DFT results

crystal  space group  functional  result
Sn$_{3}$ZnO$_{4}$  Pmm2  r2SCAN+D3(BJ)-ATM  formation energy -1.3 eV per atom
Ga$_{3}$Al$_{2}$BP$_{6}$  Cm  PET-OMAD-S (machine-learned potential)  volume 19 Å³ per atom